r2SCAN-D4//ωB97X-D3(BJ) gives the gas-phase dissociation BCl3(NCMe) → BCl2(NCMe) + Cl (NCMe: acetonitrile) (remark: not checked against measurements) a bond dissociation energy at 0 K of 3.42 eV.